1. Zr2TiS6 [C2/m]: r2SCAN+rVV10 rms displacement along one axis at 0 K (Zr) 0.042 Å, rms displacement along one axis at 0 K (Ti) 0.056 Å, rms displacement along one axis at 0 K (S) 0.050 Å
2. Fe3AlC [R-3m]: DFT-r2SCAN rms displacement along one axis at 0 K (Fe) 0.041 Å, rms displacement along one axis at 0 K (Al) 0.053 Å, rms displacement along one axis at 0 K (C) 0.049 Å
3. CrO(OH) [Pmn21]: r2SCAN+U rms displacement along one axis at 0 K (Cr) 0.035 Å, rms displacement along one axis at 0 K (O) 0.050 Å, rms displacement along one axis at 0 K (H) 0.113 Å
4. Na2UO2(BO3) [Cmcm]: r2SCAN+U rms displacement along one axis at 0 K (Na) 0.077 Å, rms displacement along one axis at 0 K (U) 0.027 Å, rms displacement along one axis at 0 K (B) 0.054 Å, rms displacement along one axis at 0 K (O) 0.066 Å